Calculated properties

[r2SCAN] aluminium nitride, yttrium incorporated on the aluminum sublattice adjacent to a nitrogen vacancy, charge +1 (remark: such values missed their lab check): initial-state N 1s binding-energy shift from the perfect crystal (mean over 2 atoms 2.6 Å from the defect's centre, the lower in value of 2 sorts there) = 0.10 eV, initial-state N 1s binding-energy shift from the perfect crystal (one atom 2.6 Å from the defect's centre, the higher in value of 2 sorts there) = 0.19 eV, initial-state N 1s binding-energy shift from the perfect crystal (one atom 2.8 Å from the defect's centre) = 1.18 eV, initial-state N 1s binding-energy shift from the perfect crystal (mean over 2 atoms 3.2 Å from the defect's centre, the lower in value of 2 sorts there) = 0.74 eV, initial-state N 1s binding-energy shift from the perfect crystal (mean over 2 atoms 3.2 Å from the defect's centre, the higher in value of 2 sorts there) = 0.82 eV, initial-state N 1s binding-energy shift from the perfect crystal (mean over 2 atoms 3.6 Å from the defect's centre) = 0.66 eV